vdW-DF3-opt1 gives tetragonal Mg₂SeTe (#123) a mixing enthalpy with respect to Fm3̄m MgSe and Fm3̄m MgTe of 55.91 meV atom⁻¹.